DFT results

When Li4LaAl8 (I4/mmm) is calculated with PBE, the density is 2.65 g cm⁻³, the energy relative to the most stable decomposition products is 28 meV atom⁻¹, the cohesive energy (E_coh) is 3.16 eV per atom and the DOS at the Fermi level is 0.47 per eV per atom.
We ran r2SCAN on Lu2Fe3Co (P63/mmc) and found that its density is 10.25 g cm⁻³, its energy relative to the most stable decomposition products is 24 meV atom⁻¹, its cohesive energy (E_coh) is 4.70 eV per atom and its DOS at the Fermi level is 0.32 per eV per atom.
Experimentally, CaGeO3 (perovskite, Pnma) has a density of 5.17 g/cm³. When CaGeO₃ (R3̄) is calculated with r2SCAN, the density is 4.61 g cm⁻³, the energy relative to the most stable decomposition products is 83 meV atom⁻¹ and the cohesive energy (E_coh) is 5.35 eV per atom.
When Tl₂HgGeTe₄ (I4̄2m) is calculated with r2SCAN+rVV10, the density is 7.84 g cm⁻³ and the cohesive energy (E_coh) is 2.68 eV per atom.
We ran r2SCAN+rVV10 on Ni₅V₂O₈F₄ (P1̄) and found that its density is 4.88 g cm⁻³, its energy relative to the most stable decomposition products is 21 meV atom⁻¹ and its cohesive energy (E_coh) is 5.27 eV per atom.
Experiment gives LiBO2 (phase not stated) a density of 2.18 g/cm³ (298 K, monoclinic). We ran r2SCAN on LiBO₂ (P4₁2₁2) and found that its density is 2.87 g cm⁻³, its energy relative to the most stable decomposition products is 14 meV atom⁻¹ and its cohesive energy (E_coh) is 5.91 eV per atom.
When LiLaAl₃ (I4mm) is calculated with r2SCAN, the density is 3.61 g cm⁻³, the cohesive energy (E_coh) is 3.61 eV per atom and the DOS at the Fermi level is 0.26 per eV per atom.
We ran r2SCAN+U on NiMnCrO₄ (Imma) and found that its density is 5.18 g cm⁻³.
When Mo₃Re (Pm3̄n) is calculated with r2SCAN, the density is 12.66 g cm⁻³, the energy relative to the most stable decomposition products is 14 meV atom⁻¹, the cohesive energy (E_coh) is 6.10 eV per atom and the DOS at the Fermi level is 0.74 per eV per atom.
When Mg₂SF₂ (P3̄m1) is calculated with PBE, the density is 2.91 g cm⁻³, the energy relative to the most stable decomposition products is 140 meV atom⁻¹ and the cohesive energy (E_coh) is 4.22 eV per atom.
When Pd3Se2S4 (P-1) is calculated with r2SCAN, the density is 4.95 g cm⁻³, the energy relative to the most stable decomposition products is 20 meV atom⁻¹ and the cohesive energy (E_coh) is 3.56 eV per atom.
When perovskite KCuF₃ (I4/mcm) is calculated with r2SCAN+rVV10, the density is 4.08 g cm⁻³, the energy relative to the most stable decomposition products is -36 meV atom⁻¹ and the cohesive energy (E_coh) is 3.97 eV per atom.
We ran r2SCAN on TlMnCrSe₃ (Cmcm) and found that its density is 6.45 g cm⁻³, its energy relative to the most stable decomposition products is 55 meV atom⁻¹, its cohesive energy (E_coh) is 3.47 eV per atom and its DOS at the Fermi level is 0.24 per eV per atom.
When LiAlS₂ (R3̄m) is calculated with r2SCAN, the density is 2.56 g cm⁻³, the energy relative to the most stable decomposition products is 71 meV atom⁻¹ and the cohesive energy (E_coh) is 4.17 eV per atom.
When FeOsCl6 (R-3) is calculated with r2SCAN+U, the density is 4.40 g cm⁻³.
We ran r2SCAN on PbLa₂ReO₆ (P1̄) and found that its density is 7.49 g cm⁻³, its energy relative to the most stable decomposition products is 94 meV atom⁻¹ and its cohesive energy (E_coh) is 6.14 eV per atom.
When antifluorite Be₂Si is calculated with LAK, the density is 2.08 g cm⁻³ and the DOS at the Fermi level is 0.115 per eV per atom.
We ran r2SCAN on CsRbNiAs₂ (Cmcm) and found that its density is 4.69 g cm⁻³, its energy relative to the most stable decomposition products is -13 meV atom⁻¹ and its cohesive energy (E_coh) is 2.91 eV per atom.
When Cs₂Co₂O₅ (R3̄m) is calculated with r2SCAN+U, the density is 4.51 g cm⁻³ and the energy relative to the most stable decomposition products is 131 meV atom⁻¹.
We ran r2SCAN on Li5GdAg4 (C2/m) and found that its density is 5.72 g cm⁻³, its energy relative to the most stable decomposition products is 30 meV atom⁻¹, its cohesive energy (E_coh) is 2.48 eV per atom and its DOS at the Fermi level is 0.38 per eV per atom.
We ran r2SCAN+rVV10 on ZrTiSe₄ (P2/m) and found that its density is 5.28 g cm⁻³, its energy relative to the most stable decomposition products is 20 meV atom⁻¹ and its cohesive energy (E_coh) is 5.03 eV per atom.
When KCoAsO₄ (R3̄) is calculated with r2SCAN+U, the density is 3.73 g cm⁻³ and the energy relative to the most stable decomposition products is -47 meV atom⁻¹.
We ran r2SCAN on ScTa4N5 (I4/m) and found that its density is 12.98 g cm⁻³, its energy relative to the most stable decomposition products is 237 meV atom⁻¹, its cohesive energy (E_coh) is 7.30 eV per atom and its DOS at the Fermi level is 0.27 per eV per atom.
When Y₄NiB₂C₃ (P4/nmm) (NSP calculation) is calculated with r2SCAN, the density is 5.16 g cm⁻³, the cohesive energy (E_coh) is 6.14 eV per atom and the DOS at the Fermi level is 0.467 per eV per atom.
Experiment gives Eu2GeS4 (P21) a density of 4.889 g/cm³ (α, monoclinic, 298 K, calculated from X-ray cell). When Eu₂GeS₄ (P2₁) is calculated with r2SCAN+rVV10, the density is 5.00 g cm⁻³, the energy relative to the most stable decomposition products is 7 meV atom⁻¹ and the cohesive energy (E_coh) is 4.64 eV per atom.
When L12 Pt₃Sn is calculated with PBE, the density is 17.46 g cm⁻³, the energy relative to the most stable decomposition products is -84 meV atom⁻¹, the cohesive energy (E_coh) is 5.32 eV per atom and the DOS at the Fermi level is 0.33 per eV per atom.
We ran PBE on K₃AuO (Pm3̄m) and found that its density is 3.65 g cm⁻³, its energy relative to the most stable decomposition products is -24 meV atom⁻¹ and its cohesive energy (E_coh) is 2.51 eV per atom.
When Pb2MoO5 (C2/m) is measured, the density is 7.1 g/cm³ (single crystal). We ran r2SCAN on Pb2MoO5 (P4mm) and found that its density is 6.66 g cm⁻³, its energy relative to the most stable decomposition products is 100 meV atom⁻¹ and its cohesive energy (E_coh) is 4.86 eV per atom.
We ran r2SCAN+rVV10 on Hg₂TaBr₆ (P1̄) and found that its density is 6.52 g cm⁻³, its energy relative to the most stable decomposition products is 8 meV atom⁻¹ and its cohesive energy (E_coh) is 2.88 eV per atom.
We ran r2SCAN on RbMnCrS₂ (I4̄m2) and found that its density is 3.47 g cm⁻³ and its cohesive energy (E_coh) is 3.49 eV per atom.
We ran r2SCAN on K2NaPuF8 (I4/mmm) and found that its density is 4.44 g cm⁻³, its energy relative to the most stable decomposition products is 16 meV atom⁻¹ and its cohesive energy (E_coh) is 4.39 eV per atom.
We ran r2SCAN+U on Ca₂FeO₄ (Pnma) and found that its density is 3.28 g cm⁻³ and its energy relative to the most stable decomposition products is 77 meV atom⁻¹.